Calculated properties

Calculations on nickel trialuminide (space group Pmmm) (+1.6% biaxial strain in the (001) plane) with PET-OMAD-S (machine-learned potential) (remark: without LO-TO splitting) yield a top optical phonon of 440 cm-1.